Q: What does DFT-PBEsol give for LiCuGa₂Se₂S₂ (space group C2) (-2.4% biaxial strain in the (010) plane)?
A: The energy relative to the unstrained structure is 5.537 meV/atom and the mean in-plane stress σ∥ (positive = tensile) is -1.865 GPa.

Task: estimate the PBEsol+D3 result for Ca₂PF (space group Pmmn) (+2% biaxial strain in the (001) plane).
Answer: energy relative to the unstrained structure 5.442 meV/atom and mean in-plane stress σ∥ (positive = tensile) 2.044 GPa

Q: What does DFT-r2SCAN give for AgBi₃S₆ (space group P-1) (+0.8% uniaxial strain along [010])?
A: The energy relative to the unstrained structure is 0.341 meV/atom and the uniaxial stress (+ tensile, − compressive) is 0.577 GPa.

Task: estimate the SevenNet-0 (machine-learned potential) result for rutile iridium(IV) oxide (-1.5% uniaxial strain along [001]).
Answer: energy relative to the unstrained structure 1.691 meV/atom and uniaxial stress (+ tensile, − compressive) -3.326 GPa